Computed values

With r2SCAN+D3(BJ), we obtain for ZrTaS<sub>2</sub>Te<sub>2</sub> (P3m1) an a-axis length of 3.663 Å and a lattice parameter c of 12.77 Å.

With r2SCAN meta-GGA, we obtain for Cu<sub>4</sub>Zn<sub>5</sub> (I4/mmm) an a-axis length of 7.942 Å and a lattice parameter c of 3.617 Å.